Simulation summary

GGA-PBEsol run on ZnHg4Se4Te [I-4m2] finished: volume = 28.5 Å³ per atom
SCAN run on ZrRuIr6 [P4/mmm] finished: volume = 14.3 Å³ per atom